Simulation summary

* BaEuCu₂Se₂F₂ (P4mm): SevenNet-l3i5 (machine-learned potential) mean atomic volume 19.6 Å³/atom
* CaTiP₂O₈ (C2/m), +3.6% biaxial strain in the (100) plane: r²SCAN mean atomic volume 12.8 Å³/atom